First-principles data

Formula, Case, Method, Remark, Result
ferroelectric o-phase (Pca21) Hf0.5Zr0.5O2 (001) layer between two grounded Ti-terminated TiN (111) contacts, "8 cation planes thick, ordered alloy, rock-salt TiN strained to fit the film, abrupt single-domain model, polarization counted from cubic fluorite, with Ta in place of all the outermost cations and 1/2 O added for each outermost cation at its top interface, polarized away from the top interface", r²SCAN+rVV10, the same calculation in HSE06 missed its lab check; the film became distorted at an interface, n-type Schottky barrier with polarisation pointing away from the interface 1.31 eV; electron Schottky barrier height with polarization pointing toward the interface 0.37 eV; p-type Schottky barrier with polarisation pointing away from the interface 3.27 eV; Schottky barrier for holes Φ_Bp (P toward the contact) 4.21 eV
a shorted capacitor of wurtzite Al0.67Sc0.33N (0001) between W(110) electrodes, "8 cation planes thick, ordered alloy with zigzag chains of the rarer cation, bcc W strained to fit the film, abrupt single-domain model, with 1/3 N removed for each outermost cation at its top interface, polarized toward the top interface", PBEsol on r²SCAN+rVV10 geometries, the same calculation in HSE06 missed its lab check, n-type Schottky barrier with polarisation pointing away from the interface 0.76 eV; electron Schottky barrier height with polarization pointing toward the interface 0.89 eV; p-type Schottky barrier with polarisation pointing away from the interface 2.08 eV; Schottky barrier for holes Φ_Bp (P toward the contact) 1.95 eV
short-circuited Pd(111)/wurtzite Zn0.67Mg0.33O(0001)/Pd(111) capacitor, "8 cation layers thick, ordered alloy with minority cations in zigzag chains, fcc Pd strained to match the film, abrupt interfaces, single domain", LDA on r²SCAN+rVV10 geometries, the same calculation in HSE06 missed its lab check; sensitive to spin, n-type Schottky barrier with polarisation pointing away from the interface 0.36 eV; electron Schottky barrier height with polarization pointing toward the interface 0.56 eV; p-type Schottky barrier with polarisation pointing away from the interface 1.30 eV; Schottky barrier for holes Φ_Bp (P toward the contact) 1.11 eV
short-circuited IrO2(101)/P4mm-PbZr0.5Ti0.5O3(001)/IrO2(101) heterostructure with O-terminated IrO2 at both interfaces, "11 cation planes thick, ending in (Zr,Ti)O2, ordered alloy, rutile IrO2 strained to fit the film, abrupt single-domain model", TASK on r²SCAN+rVV10 geometries, the same calculation in HSE06 missed its lab check; the electrode is strained by up to 5.9%; an electrode reconstructed, n-type Schottky barrier with polarisation pointing away from the interface 2.41 eV; electron Schottky barrier height with polarization pointing toward the interface 1.10 eV; p-type Schottky barrier with polarisation pointing away from the interface 1.00 eV; Schottky barrier for holes Φ_Bp (P toward the contact) 2.31 eV
slab of Pca2_1 Hf0.5Zr0.5O2(111) in contact on both sides with the (111) surface of short-circuited rhodium electrodes, "ferroelectric: ordered alloy, 10 cation layers, single domain, electrodes: FCC Rh strained to the ferroelectric, interfaces: abrupt, polarization reference: cubic fluorite", r²SCAN+rVV10, the same calculation in HSE06 missed its lab check, n-type Schottky barrier with polarisation pointing away from the interface 2.07 eV; electron Schottky barrier height with polarization pointing toward the interface 2.18 eV; p-type Schottky barrier with polarisation pointing away from the interface 2.52 eV; Schottky barrier for holes Φ_Bp (P toward the contact) 2.41 eV
a shorted capacitor of wurtzite Al0.86Sc0.14N (0001) between N-ended TaN(111) electrodes, "8 cation planes thick, ordered alloy with zigzag chains of the rarer cation, rock-salt TaN strained to fit the film, abrupt single-domain model", TASK on r²SCAN+rVV10 geometries, the same calculation in HSE06 missed its lab check; an electrode reconstructed, n-type Schottky barrier with polarisation pointing away from the interface 2.74 eV; electron Schottky barrier height with polarization pointing toward the interface 2.73 eV; p-type Schottky barrier with polarisation pointing away from the interface 1.78 eV; Schottky barrier for holes Φ_Bp (P toward the contact) 1.78 eV
a shorted capacitor of polar (Pca21) ZrO2 (111) between Ru(0001) electrodes, "6 cation planes thick, hcp Ru strained to fit the film, abrupt single-domain model, polarization counted from cubic fluorite, with 1/2 H added for each outermost cation at its top interface, polarized toward the top interface", PBEsol on r²SCAN+rVV10 geometries, the same calculation in HSE06 missed its lab check, n-type Schottky barrier with polarisation pointing away from the interface 1.38 eV; electron Schottky barrier height with polarization pointing toward the interface 1.46 eV; p-type Schottky barrier with polarisation pointing away from the interface 2.45 eV; Schottky barrier for holes Φ_Bp (P toward the contact) 2.37 eV
shorted capacitor of polar (Pca21) Hf0.5Zr0.5O2 (001) on Ti-ended TiN(111) and under Pd(111), "8 cation planes thick, ordered alloy, rock-salt TiN and fcc Pd strained to fit the film, abrupt single-domain model, polarization counted from cubic fluorite, polarized toward the top interface", r²SCAN+rVV10, the same calculation in HSE06 missed its lab check; the top electrode is strained by up to 5.4%, n-type Schottky barrier with polarisation pointing away from the interface 1.23 eV; electron Schottky barrier height with polarization pointing toward the interface 3.41 eV; p-type Schottky barrier with polarisation pointing away from the interface 3.46 eV; Schottky barrier for holes Φ_Bp (P toward the contact) 1.28 eV
a shorted capacitor of tetragonal (P4mm) KNbO3 (001) between Ni-ended NiAl(001) electrodes, "16 cation planes thick, ending in NbO2 below and KO above, CsCl-type NiAl strained to fit the film, abrupt single-domain model, polarized toward the top interface, reached by spontaneous reversal from the opposite polarity", spin-polarized r²SCAN+rVV10 on geometries relaxed without spin, "the same calculation in HSE06 missed its lab check; sensitive to the k-mesh; carriers spilled into the film in r2SCAN+rVV10, so barriers and fields reflect a pinned band edge, not the interface", n-type Schottky barrier with polarisation pointing away from the interface 0.02 eV; electron Schottky barrier height with polarization pointing toward the interface -0.14 eV; p-type Schottky barrier with polarisation pointing away from the interface 1.96 eV; Schottky barrier for holes Φ_Bp (P toward the contact) 2.12 eV
"capacitor stack at 0 V (film: wurtzite Ga0.67Sc0.33N (0001), both electrodes: Re (0001))", "single-domain film of 8 cation layers, zigzag-chain ordering of the minority cation, hcp Re coherently strained to the film", PBEsol with a finer k-mesh on r²SCAN+rVV10 geometries, the same calculation in HSE06 missed its lab check; an interface reacted, n-type Schottky barrier with polarisation pointing away from the interface 1.32 eV; electron Schottky barrier height with polarization pointing toward the interface 1.43 eV; p-type Schottky barrier with polarisation pointing away from the interface 1.68 eV; Schottky barrier for holes Φ_Bp (P toward the contact) 1.57 eV
"Ta-terminated TaN(111) / HfO2 (001) (monoclinic, space group P21/c) / Ta-terminated TaN(111) capacitor with shorted electrodes", "8 cation planes thick, clamped to the polar phase's lattice, twofold axis a along the polar phase's long axis, rock-salt TaN strained to fit the film, abrupt single-domain model", TASK on r²SCAN+rVV10 geometries, the same calculation in HSE06 missed its lab check, "(φ_n,top + φ_n,bottom)/2 1.03 eV; hole Schottky barrier φ_p (top and bottom interface average) 4.44 eV"
a shorted capacitor of wurtzite Al0.67Sc0.33N (0001) between Ti-ended TiN(111) electrodes, "8 cation planes thick, ordered alloy with zigzag chains of the rarer cation, rock-salt TiN strained to fit the film, single domain, with Y in place of all the outermost cations at its top interface, polarized away from the top interface", RPBE on r²SCAN+rVV10 geometries, "the same calculation in HSE06 missed its lab check; the electrode is strained by up to 5.6%; carriers spilled into the film in r2SCAN+rVV10, so barriers and fields reflect a pinned band edge, not the interface", n-type Schottky barrier with polarisation pointing away from the interface -0.68 eV; electron Schottky barrier height with polarization pointing toward the interface 1.76 eV; p-type Schottky barrier with polarisation pointing away from the interface 3.86 eV; Schottky barrier for holes Φ_Bp (P toward the contact) 1.42 eV
(111)-oriented polar orthorhombic Hf0.5Zr0.5O2 (space group Pca2_1) between short-circuited (0001)-oriented ruthenium electrodes, "6 cation planes thick, ordered alloy, hcp Ru strained to fit the film, abrupt single-domain model, polarization counted from cubic fluorite, with Zr in place of all the outermost cations at its top interface, polarized toward the top interface", TASK on r²SCAN+rVV10 geometries, the same calculation in HSE06 missed its lab check, n-type Schottky barrier with polarisation pointing away from the interface 2.19 eV; electron Schottky barrier height with polarization pointing toward the interface 2.47 eV; p-type Schottky barrier with polarisation pointing away from the interface 3.13 eV; Schottky barrier for holes Φ_Bp (P toward the contact) 2.84 eV
"capacitor stack at 0 V (film: wurtzite Al0.86Sc0.14N (0001), both electrodes: Ti (0001))", "single-domain film of 8 cation layers, zigzag-chain ordering of the minority cation, hcp Ti coherently strained to the film", HSE06 band edges on the r²SCAN+rVV10 line-up, this method missed its lab check; an interface reacted, n-type Schottky barrier with polarisation pointing away from the interface 1.12 eV; electron Schottky barrier height with polarization pointing toward the interface 2.25 eV; p-type Schottky barrier with polarisation pointing away from the interface 3.72 eV; Schottky barrier for holes Φ_Bp (P toward the contact) 2.59 eV
a shorted capacitor of wurtzite Al0.67Sc0.33N (0001) on Mo(110) and under Ti-ended TiN(111), "8 cation planes thick, ordered alloy with zigzag chains of the rarer cation, bcc Mo and rock-salt TiN strained to fit the film, abrupt single-domain model, polarized away from the top interface", HSE06 band edges on the r²SCAN+rVV10 line-up, this method missed its lab check; the top electrode is strained by up to 5.6%, n-type Schottky barrier with polarisation pointing away from the interface 1.02 eV; electron Schottky barrier height with polarization pointing toward the interface 1.79 eV; p-type Schottky barrier with polarisation pointing away from the interface 3.26 eV; Schottky barrier for holes Φ_Bp (P toward the contact) 2.49 eV
short-circuited W(110)/wurtzite ZnO(0001)/W(110) capacitor, "d = 8 cation planes, bcc W strained onto the film lattice, single-domain state", LDA on r²SCAN+rVV10 geometries, "the same calculation in HSE06 missed its lab check; an interface reacted; sensitive to the k-mesh; a band edge is near the Fermi level in r2SCAN+rVV10, so carriers may spill into the film", n-type Schottky barrier with polarisation pointing away from the interface -0.91 eV; electron Schottky barrier height with polarization pointing toward the interface -0.76 eV; p-type Schottky barrier with polarisation pointing away from the interface 1.66 eV; Schottky barrier for holes Φ_Bp (P toward the contact) 1.51 eV
(001)-oriented polar orthorhombic Hf0.5Zr0.5O2 (space group Pca2_1) between short-circuited (110)-oriented molybdenum electrodes, "8 cation planes thick, ordered alloy, bcc Mo strained to fit the film, single domain, polarization counted from cubic fluorite, with Ge in place of all the outermost cations at its top interface, polarized toward the top interface", PBEsol on r²SCAN+rVV10 geometries, the same calculation in HSE06 missed its lab check; an interface reacted, n-type Schottky barrier with polarisation pointing away from the interface 1.28 eV; electron Schottky barrier height with polarization pointing toward the interface 0.89 eV; p-type Schottky barrier with polarisation pointing away from the interface 2.73 eV; Schottky barrier for holes Φ_Bp (P toward the contact) 3.12 eV
a shorted capacitor of polar (Pca21) Hf0.5Zr0.5O2 (001) between Au(110) electrodes, "8 cation planes thick, ordered alloy, fcc Au strained to fit the film, abrupt single-domain model, polarization counted from cubic fluorite", r²SCAN+rVV10, the same calculation in HSE06 missed its lab check; the electrode is strained by up to 6.0%; an electrode reconstructed, n-type Schottky barrier with polarisation pointing away from the interface 3.01 eV; electron Schottky barrier height with polarization pointing toward the interface 3.10 eV; p-type Schottky barrier with polarisation pointing away from the interface 1.67 eV; Schottky barrier for holes Φ_Bp (P toward the contact) 1.58 eV
(001)-oriented polar orthorhombic HfO2 (space group Pca2_1) between short-circuited (110)-oriented molybdenum electrodes, "8 cation planes thick, bcc Mo strained to fit the film, abrupt single-domain model, polarization counted from cubic fluorite, with 1/2 N added for each outermost cation at its top interface, polarized toward the top interface", RPBE on r²SCAN+rVV10 geometries, the same calculation in HSE06 missed its lab check, n-type Schottky barrier with polarisation pointing away from the interface 1.74 eV; electron Schottky barrier height with polarization pointing toward the interface 1.71 eV; p-type Schottky barrier with polarisation pointing away from the interface 2.81 eV; Schottky barrier for holes Φ_Bp (P toward the contact) 2.84 eV
ferroelectric o-phase (Pca21) ZrO2 (001) layer between two grounded Ti-terminated TiN (111) contacts, "8 cation planes thick, rock-salt TiN strained to fit the film, abrupt single-domain model, polarization counted from cubic fluorite, with 1/2 O removed and 1/2 F added for each outermost cation at its top interface, polarized away from the top interface", TASK on r²SCAN+rVV10 geometries, "the same calculation in HSE06 missed its lab check; a band edge is near the Fermi level in r2SCAN+rVV10, so carriers may spill into the film; electrons in the film probably pin an interface's barrier", n-type Schottky barrier with polarisation pointing away from the interface 0.93 eV; electron Schottky barrier height with polarization pointing toward the interface 0.15 eV; p-type Schottky barrier with polarisation pointing away from the interface 4.21 eV; Schottky barrier for holes Φ_Bp (P toward the contact) 4.99 eV
ferroelectric o-phase (Pca21) Hf0.5Zr0.5O2 (001) layer between two grounded O-terminated IrO2 (100) contacts, "10 cation planes thick, ordered alloy, rutile IrO2 strained to fit the film, abrupt single-domain model, polarization counted from cubic fluorite", HSE06 band edges on the r²SCAN+rVV10 line-up, this method missed its lab check; the film became distorted at an interface, n-type Schottky barrier with polarisation pointing away from the interface 4.10 eV; electron Schottky barrier height with polarization pointing toward the interface 2.04 eV; p-type Schottky barrier with polarisation pointing away from the interface 1.64 eV; Schottky barrier for holes Φ_Bp (P toward the contact) 3.70 eV
polar tetragonal (P4mm) PbZr0.5Ti0.5O3(001) slab between the (001) faces of two short-circuited rhodium electrodes, "17 metal-cation planes, (Zr,Ti)O2-ended, ordered alloy, fcc Rh coherently strained to the film, abrupt and single-domain", HSE06 band edges on the r²SCAN+rVV10 line-up, this method missed its lab check; the electrode is strained by up to 6.0%, n-type Schottky barrier with polarisation pointing away from the interface 1.74 eV; electron Schottky barrier height with polarization pointing toward the interface 0.76 eV; p-type Schottky barrier with polarisation pointing away from the interface 1.80 eV; Schottky barrier for holes Φ_Bp (P toward the contact) 2.78 eV
short-circuited ZrB2(0001)/Al0.75Y0.25N(0001)/ZrB2(0001) capacitor with a wurtzite film and B-terminated electrodes, "ZrB2 of AlB2 structure type constrained to the film's in-plane cell, ordered alloy 8 cationic layers thick with minority cations along zigzag chains, one domain, sharp interfaces", PBEsol on r²SCAN+rVV10 geometries, the same calculation in HSE06 missed its lab check; the electrode is strained by up to 5.6%, n-type Schottky barrier with polarisation pointing away from the interface 0.72 eV; electron Schottky barrier height with polarization pointing toward the interface 1.68 eV; p-type Schottky barrier with polarisation pointing away from the interface 2.00 eV; Schottky barrier for holes Φ_Bp (P toward the contact) 1.04 eV
"capacitor stack at 0 V (film: wurtzite Al0.67Sc0.33N (0001), both electrodes: Ru (0001))", "8 cation planes thick, ordered alloy with zigzag chains of the rarer cation, hcp Ru strained to fit the film, abrupt single-domain model, with 2/3 N added for each outermost cation at its top interface, polarized toward the top interface", PBEsol with a finer k-mesh on r²SCAN+rVV10 geometries, the same calculation in HSE06 missed its lab check, n-type Schottky barrier with polarisation pointing away from the interface 1.15 eV; electron Schottky barrier height with polarization pointing toward the interface 1.80 eV; p-type Schottky barrier with polarisation pointing away from the interface 1.69 eV; Schottky barrier for holes Φ_Bp (P toward the contact) 1.05 eV
tetragonal (P4mm) KNbO3(001) sandwiched between LaO-terminated LaNiO3(001) electrodes under short-circuit conditions, "17 cation planes thick, ending in NbO2, cubic perovskite LaNiO3 strained to fit the film, started as one domain, polarity named as it started", PBEsol with a finer k-mesh on r²SCAN+rVV10 geometries, "the same calculation in HSE06 missed its lab check; the film split into two opposed domains, so its polarization and field are only means; sensitive to the k-mesh; carriers spilled into the film in r2SCAN+rVV10, so barriers and fields reflect a pinned band edge, not the interface; rough, as the potential in the film isn't linear", n-type Schottky barrier with polarisation pointing away from the interface -0.24 eV; electron Schottky barrier height with polarization pointing toward the interface -0.37 eV; p-type Schottky barrier with polarisation pointing away from the interface 1.78 eV; Schottky barrier for holes Φ_Bp (P toward the contact) 1.90 eV
slab of Pca2_1 Hf0.5Zr0.5O2(111) in contact on both sides with the (111) surface of short-circuited platinum electrodes, "6 cation planes thick, ordered alloy, fcc Pt strained to fit the film, abrupt single-domain model, polarization counted from cubic fluorite, with 1 O removed for each outermost cation at its top interface, polarized away from the top interface", r²SCAN+rVV10, the same calculation in HSE06 missed its lab check, n-type Schottky barrier with polarisation pointing away from the interface 1.62 eV; electron Schottky barrier height with polarization pointing toward the interface 2.38 eV; p-type Schottky barrier with polarisation pointing away from the interface 3.00 eV; Schottky barrier for holes Φ_Bp (P toward the contact) 2.25 eV